Calculated properties

crystal  symmetry  method  result
intermetallic Mo2Tc(11-22) slab  P-3m1, trigonal  r2SCAN+rVV10  surface energy σ 3.48 J/m2
Rh2Zr2GeTe(110) slab  P-4m2, tetragonal  PBEsol  surface energy σ 1.84 J/m2
intermetallic Sc2RhIr(101) slab  P4/mmm, tetragonal  PBEsol  surface energy σ 2.15 J/m2
LiTa2Co2CuAl2  R3m  r2SCAN  calculated Eg (direct) 0.54 eV
Hf4Rb4Ge3O16  R3m, rhombohedral  r2SCANh  calculated bandgap energy 4.35 eV
Ag4CuI5 (silver copper iodide)  P4/n, tetragonal  r2SCAN+rVV10  E_f -0.23 eV/atom
NiPdO2  Pmmm  r2SCAN+U  magnetic moment 0.00 Bohr magnetons per atom
FeGa2N3 (iron gallium nitride)  Pmn21, orthorhombic  r2SCAN with the gap of HSE06, with independent particles  imaginary part of the film's refractive index at 193 nm 0.86; optical constant n of the film at a wavelength of 193 nm 2.12